Simulation summary

With HSE06, we obtain for LiZnBN2 (space group I-4m2) a calculated energy gap of 3.26 eV. Calculations on CsAuHgTe2 (space group Cmme) with DD-RSH-CAM yield a calculated energy gap of 1.79 eV. With MVS, we obtain for V2PtAuNi8 (space group P-4m2) a calculated energy gap of 0.00 eV. Calculations on C5H4N2O2 (space group P21/m) with HSE06+D3 yield a calculated energy gap of 4.40 eV.